A surface Ti atom (bonded to 5 N, and to N of the adsorbate; 0.1 Å below the adsorbate-free surface's top heavy atom) beside intact adsorbed SiMe3(NMe2) on pristine TiN (100) facet (θ = 0.86 nm⁻²) was studied in RPBE ΔSCF on r²SCAN+rVV10 geometries (remark: its lab check passed, but had no case like this), where its Ti 2p3/2 BE shift from the substrate signal equals 0.13 eV. A surface Ti atom (bonded to 2 H and 8 Si, and to Si of the adsorbate; 0.1 Å above the adsorbate-free surface's top heavy atom) beside reacted trisilylamine (split into H8NSi3 (on Si and Ti) and H (on Si and Ti)) on bare C54-TiSi2(001) (coverage 0.64 per nm²) was studied in RPBE ΔSCF on r²SCAN+rVV10 geometries (remark: its lab check passed, but had no case like this; the thin slab distorts; the surface is metastable, as it has a lower form; other products may be lower), where its Ti 2p3/2 BE shift from the substrate signal equals 0.61 eV.